First-principles data

Ni<sub>2</sub>ZrGe<sub>2</sub> (space group P4/nmm, No. 129); HSE06 (remark: doubtful: it includes the strain energy of another functional's geometry); formation energy from the elements -0.62 eV per atom
ordered As<sub>2</sub>S<sub>1.5</sub>Te<sub>1.5</sub> (space group Cm, No. 8); rev-vdW-DF2; formation energy from the elements -0.08 eV per atom
GeAsF5 (space group P1); SCAN (remark: doubtful: it includes the strain energy of another functional's geometry); formation energy from the elements -2.19 eV per atom
SrCa3Se4 (space group Imma); GGA-PBEsol; formation energy from the elements -2.04 eV per atom
CaSnS<sub>2</sub> (space group P4/nmm, No. 129); r²SCAN; formation energy from the elements -1.43 eV per atom
Cu2Al (space group Cmcm); MACE-MPA-0 (machine-learned potential); formation energy from the elements -0.21 eV per atom; vs observed: Cu2Al (γ): formation enthalpy -0.238 eV/atom
VW2Ge3Si3 (space group I4mm); r2SCAN+SOC (remark: doubtful: it includes the strain energy of another functional's geometry); formation energy from the elements -0.10 eV per atom
HfNbSe<sub>3</sub>Te (space group Pm, No. 6); LDA (remark: doubtful: it includes the strain energy of another functional's geometry); formation energy from the elements -0.96 eV per atom
CaHf<sub>2</sub>Ir<sub>2</sub> (space group I4/mmm, No. 139); GGA-PBEsol; formation energy from the elements -0.69 eV per atom
CrGaSe<sub>3</sub> (space group Cmc2<sub>1</sub>, No. 36); r2SCAN+rVV10; formation energy from the elements -0.76 eV per atom
Ba4Pd8As4Bi3Sb (space group Amm2); r²SCAN; formation energy from the elements -0.78 eV per atom
PdNi<sub>2</sub>Zn<sub>3</sub> (space group P4/mmm, No. 123); GGA-PBEsol; formation energy from the elements -0.36 eV per atom
Sc<sub>2</sub>Al<sub>3</sub>InTe<sub>8</sub> (space group C2/m, No. 12); GGA-PBEsol; formation energy from the elements -0.58 eV per atom
β-Mn<sub>3</sub>Al<sub>9</sub>Si; r2SCAN+rVV10; formation energy from the elements -0.26 eV per atom
dipotassium cyanamide (K<sub>2</sub>CN<sub>2</sub>) (space group C2/m, No. 12); HSE06; formation energy from the elements -0.47 eV per atom
LiYbPb (space group P-6m2); GGA-PBEsol; formation energy from the elements -0.49 eV per atom
Na<sub>2</sub>SnI<sub>3</sub>Cl (space group Amm2, No. 38); r²SCAN; formation energy from the elements -1.31 eV per atom
CuAgSb2S4 (space group Pmn21); r²SCAN; formation energy from the elements -0.28 eV per atom
Ti<sub>2</sub>BN (space group Cmcm, No. 63); GGA-PBEsol; formation energy from the elements -1.45 eV per atom
Sc<sub>5</sub>Ru<sub>4</sub>Rh (space group P4/mmm, No. 123); PET-OMat-S (machine-learned potential); formation energy from the elements -0.61 eV per atom
Ba4Ca8Al3Pb (space group Cm); r2SCAN+rVV10 (remark: doubtful: it includes the strain energy of another functional's geometry); formation energy from the elements -0.22 eV per atom
CaRu<sub>4</sub>Ge<sub>6</sub> (space group I-42m, No. 121); MACE-MPA-0 (machine-learned potential); formation energy from the elements -0.33 eV per atom
TaTi<sub>3</sub>Si<sub>4</sub> (space group Cmc2<sub>1</sub>, No. 36); HSE06; formation energy from the elements -0.76 eV per atom
V4Cr3 (space group Cm); HSE06 (remark: doubtful: it includes the strain energy of another functional's geometry); formation energy from the elements 0.37 eV per atom